ScFe in C2/m, monoclinic was studied in r²SCAN (remark: the magnetic order is undecided), where its maximum atomic magnetic moment μ_max equals 2.58 Bohr magnetons, its magnitude of the spin polarization at the Fermi level equals 8 % and its magnetic energy difference ΔE = E_other − EFM (lowest-energy other order) equals 1 meV per magnetic atom.

Within r²SCAN, NiTi3N4 in P2_1/m, monoclinic (remark: the magnetic order is undecided) is found to have a maximum atomic magnetic moment μ_max of 0.77 Bohr magnetons, a magnetisation μ0M of 0.00 T, a magnitude of the spin polarization at the Fermi level of 0.00 % and a magnetic energy difference ΔE = E_other − EFM (lowest-energy other order) of -2 meV per magnetic atom.